First-principles data

r2SCAN predicts that a (001) slab of monoclinic LiAlCl₄ (lithium tetrachloroaluminate) (No. 14) (terminated by 2 Cl, with Li beneath) has a surface energy of 0.1 J/m2.
r2SCAN predicts that a (001) slab of tetragonal Rh₂CaGe₂ (No. 139) (terminated by half a plane of Ca, with Ge beneath) has a surface energy of 1.1 J/m2.
r2SCAN gives a (110) slab of monoclinic Ni₅O₁₂As₂ (No. 12) (O-terminated, with O beneath) a surface energy of 1.0 J/m2.
r2SCAN predicts that a (213̄4) slab of rhombohedral In₆SbO₁₂ (No. 148) (terminated by InO₃ (out of In₄SbO₆), with InO (out of InO₃), 2 O (out of InO₃), In₃SbO₃ (out of In₄SbO₆) and InO₃ beneath) has a surface energy of 1.2 J/m2.
r2SCAN gives a (001) slab of tetragonal In₂CuAsS₂ (No. 119) (terminated by half a plane of Cu, with S beneath) a surface energy of 0.3 J/m2.
r2SCAN predicts that the (01-12) surface of LiSbF6 (R-3) (ending in F over 2 F) has a surface energy of 0.2 J/m2.
r2SCAN gives a (101) slab of orthorhombic CoMnSi (MnSi-terminated, with Mn beneath) a surface energy of 1.9 J/m2.
r2SCAN gives the (103) surface of T′-La2CuO4 (I4/mmm) (ending in half a plane of O over O and La) a surface energy of 0.9 J/m2.